Calculations on neutral O at an interstitial site in Sc2Pt3Al [#166] (vs. pure elements, 24 atoms/cell) with MS0 (remark: doubtful: it includes the strain energy of another functional's geometry) yield an E_form of -2.44 eV.